First-principles data

At the PBEsol+D3(BJ) level, LN-type O3SnZn (-0.75% biaxial strain in the (11-20) plane) shows a me* of 0.19 m_0.

At the r2SCAN level, Al3Co4Ir4Rh (P2/m) shows a volumetric mass density of 12.48 g/cc, an average nearest-neighbor distance of 2.520 Å, a length of lattice vector a of 5.152 Å, a lattice parameter b of 4.032 Å, a lattice constant c of 7.807 Å and an angle between the a and c axes of the conventional cell of 102.9 °.